{"formula": "Ta2NbC3 (10-11) surface", "sg": "P-62m", "case": "10.0 Å film", "xc": "PW91", "work function [eV]": 4.76}
{"formula": "ordered Zr0.5Ti0.5Si", "sg": "Pmn21", "xc": "r2SCAN+SOC", "remark": "doubtful: it includes the strain energy of another functional's geometry", "energy of formation [eV per atom]": -0.87}
{"formula": "HfZr2TiSi4", "sg": "Pm", "xc": "GGA-PBEsol", "density of states within about 0.4 eV of the Fermi level [states/eV per atom]": 0.346}
{"formula": "ordered Hf0.5Zr0.5O2 (010) surface", "sg": "P21/m", "case": "7.2 Å film", "xc": "LDA", "remark": "doubtful: it includes the strain energy of another functional's geometry", "surface energy [J/m²]": 1.32}